Simulation summary

CaNi$_{2}$Si$_{2}$ in I4/mmm by r2SCAN → current spin polarisation (positive for majority spin) 0.0 %